First-principles data

Compound	Space group	Case	Theory	Remark	Result
TaRh	Pmma	Ti substituting for Ta (site 1 of 2), 1 in 12	r²SCAN	-	average DOS within approximately ±0.4 eV of the Fermi level 0.813 states/eV per atom
Ba4SrIn6	P-6m2	Al substituting for In (10-fold site), 1 in 18	GGA-PBEsol	-	average DOS within approximately ±0.4 eV of the Fermi level 0.699 states/eV per atom
LaAu6Si2	P4/mmm	In substituting for Si, 1 in 8	HSE	-	average DOS within approximately ±0.4 eV of the Fermi level 0.293 states/eV per atom
Sn2Te3	R-3m	P substituting for Te (3-fold site), 1 in 21	r²SCAN	doubtful	average DOS within approximately ±0.4 eV of the Fermi level 0.401 states/eV per atom
La2Fe2GeSi	P4mm	neutral vacancy on the iron sublattice (V_Fe), 24-site supercell	MS-B86bl	-	average DOS within approximately ±0.4 eV of the Fermi level 0.827 states/eV per atom
TiNbWN3	P-6	neutral O interstitial, 36-atom cell	HSE	-	average DOS within approximately ±0.4 eV of the Fermi level 0.046 states/eV per atom
FeCo5Al6	Cmmm	neutral B interstitial, 36-atom cell	r²SCAN	-	average DOS within approximately ±0.4 eV of the Fermi level 0.300 states/eV per atom
Mn4CrO8	C2/m	neutral chromium antisite on the manganese site (Cr_Mn) (site 1 of 3), 26-site supercell	r2SCAN+rVV10	not the ground state	average DOS within approximately ±0.4 eV of the Fermi level 0.146 states/eV per atom; spin polarisation near the Fermi level -4.54 %; total spin magnetic moment of the cell 34.96 μB; maximum spin magnetic moment on a single atom 4.286 μB